Calculated properties

Calculations on the second transition state in the aqueous cleavage of the Mo-N bond of MoO2(OH)-NHMoO2OH (a cluster model of the oxidised surface of a nitride of Mo) by F⁻ (3 further explicit waters, etchant at 1 mol/L, a path on which the metal first binds the new group; at this point: Mo-N breaks) with B3LYP-D4/C-PCM yield a Mo–N_LG distance (LG: leaving group) of 3.237 Å and an abs(ν_imag) of 49 1/cm.

Calculations on the reactant complex of the gas-phase protolysis Mo(N(CH3)2)4 + HCOOH → Mo(N(CH3)2)3(HCOO) + HN(CH3)2 (singlet) with ωB97X-D3(BJ) yield a length of the Mo–N bond that is cleaved in the reaction of 1.98 Å, a Mo-N Mayer bond order (bond broken by the reaction) of 0.76, a length of the H–O bond that is cleaved in the reaction of 1.03 Å, a H-O Mayer bond order (bond broken by the reaction) of 0.83, a d(Mo–O) for the bond formed by the reaction of 3.73 Å and a Mayer bond order of the Mo–O bond formed in the reaction of 0.00.

With ωB97X-D3(BJ), we obtain for the gas-phase protolysis Mo(N(CH3)2)4 + (CH3)3CNH2 → Mo((CH3)3CNH)(N(CH3)2)3 + HN(CH3)2 an internuclear separation of the reacting Mo–N bond in the first reactant of 1.93 Å, a Mo-N Mayer BO (reacting bond, reactant 1) of 0.96, a Hirshfeld stockholder charge of the first reactant's molybdenum atom of 0.64 e, a d(H–N) of the reacting bond in the second reactant of 1.02 Å and a H-N Mayer BO (reacting bond, reactant 2) of 0.99.